DFT results

O6 Rb4 (Fdd2) was studied in r2SCAN, where its calculated E_CBM − E_VBM in the gapped spin channel equals 3.96 eV.